Ti4CN3 (Cmmm), +2% biaxial strain in the (001) plane, other dimensions held
functional: r2SCAN meta-GGA
density of states within about 0.2 eV of the Fermi level: 0.370 states/eV per atom
energy relative to the unstrained cell: 15.63 meV/atom
mean in-plane stress, positive in tension: 12.77 GPa

Pd2CoNiO4 (P2/m), -4.5% uniaxial strain along [001]
functional: DFT-LDA
density of states within about 0.2 eV of the Fermi level: 0.584 states/eV per atom
spin polarisation near the Fermi level: 36.09 %
largest spin moment on one atom: 0.460 μB